Calculated properties

Formula, Space group, Theory, Electron correlation contribution to the cohesive energy [eV/atom]
hexagonal ZnLiSb, "P6_3mc, hexagonal", derived from AFQMC on cohesion (with the RPA's size correction), 1.28